| compound | space group | case | theory | remark | result |
|---|---|---|---|---|---|
| beta-InSe | - | neutral V<sub>In</sub>, 32 atoms/cell | r2SCAN+D3(BJ) | doubtful: the moment doesn't fit the electron count, so bands are partly filled on this k-mesh | net spin magnetic moment per cell 0.654 μ_B; max. atomic spin moment m<sub>s</sub> 0.048 μ_B |
| (10-10) Rh<sub>3</sub>Y<sub>2</sub>Zr surface | No. 164 | thickness t = 4.1 Å | r2SCAN | - | mean density of states in a window of roughly ±0.2 eV centred on E<sub>F</sub> 0.960 states/eV per atom |
| Co<sub>6</sub>PdPtTi<sub>8</sub> | No. 10 | - | EAM (force field) | - | mean atomic volume 15 Å³/atom |
| AlMn<sub>2</sub> | No. 139 | Mg<sub>Mn</sub>, 1/18 substitution | HSE06 | doubtful: the k-mesh, or the interpolation on it, may be too coarse | mean density of states in a window of roughly ±0.4 eV centred on E<sub>F</sub> 0.509 states/eV per atom |
| Au<sub>4</sub>Ge<sub>3</sub>MgSr<sub>2</sub> | No. 21 | Ga<sub>Ge</sub> (4-fold site), 1/9 substitution | MACE-MPA-0 (machine-learned potential) | - | energy of substitution -0.1 eV |
| gamma-Ge<sub>3</sub>N<sub>4</sub> | - | Ta<sub>Ge</sub> (4-fold site), 1/12 substitution | r2SCAN | - | a-axis lattice constant 8.294 angstrom; mean distance between the dopant and its 4 nearest neighbours 1.958 angstrom; change in cell volume per atom 2.899 % |
| Ni2B | Pnma | (001) surface, 9.3 Å film | PET-OMat-S (machine-learned potential) | - | surface formation energy 2.2 J/m2 |
| CuGe<sub>2</sub>Pt<sub>3</sub>Sc<sub>3</sub> | No. 157 | Zr<sub>Sc</sub>, 1/9 substitution | r2SCAN | - | mean density of states in a window of roughly ±0.4 eV centred on E<sub>F</sub> 0.502 states/eV per atom |
| AlBaIrO<sub>6</sub> | No. 149 | neutral Ar<sub>i</sub>, 54 atoms/cell | B3LYP | - | theoretical widest DOS gap near the Fermi level E<sub>F</sub> 1.241 eV; theoretical highest occupied to lowest unoccupied eigenvalue gap 1.241 eV |
| InRh<sub>3</sub> | No. 139 | - | PBEsol | - | heat of formation -0.2 eV/atom |
| AlRu<sub>4</sub>Ti<sub>5</sub> | No. 123 | - | MACE-MPA-0 (machine-learned potential) | - | mean atomic volume 15 Å³/atom |
| Al<sub>5</sub>Co<sub>2</sub>NiPt<sub>2</sub> | No. 38 | - | r2SCAN | - | heat of formation -0.7 eV/atom |
| Ag5Cu | Amm2 | - | HSE12 | - | mean density of states in a window of roughly ±0.2 eV centred on E<sub>F</sub> 0.237 states/eV per atom |
| (11-20) AgCoH<sub>6</sub>K<sub>2</sub> surface | No. 164 | thickness t = 11.2 Å | optB88-vdW | - | theoretical minimum direct energy gap 1.272 eV |
| PTeY<sub>2</sub> | No. 63 | - | MS-PBEl | - | mean density of states in a window of roughly ±0.4 eV centred on E<sub>F</sub> 0.380 states/eV per atom |
| Ag<sub>2</sub>MgZn | No. 225 | Cd<sub>Mg</sub>, 1/8 substitution | SevenNet-0 (machine-learned potential) | - | energy of substitution 0.5 eV |